Calculated properties

O interstitial (O_i) near the interface, o-Hf₀.₅Zr₀.₅O₂(100) on a-SiO₂, 1.3 Å past interface 1 into the amorphous SiO₂, for q = 0 bound to 1 O + 1 Si, for q = -2 bound to 1 Hf + 1 Si by HSE06 hybrid DFT (remark: one site in one model; this method missed its lab check) -> transition level above valence band of orthorhombic Hf0.5Zr0.5O2 (0/-2) 2.19 eV, transition level below conduction band of orthorhombic Hf0.5Zr0.5O2 (0/-2) 3.38 eV, transition level above valence band of amorphous SiO2 (0/-2) 2.72 eV, transition level below conduction band of amorphous SiO2 (0/-2) 4.75 eV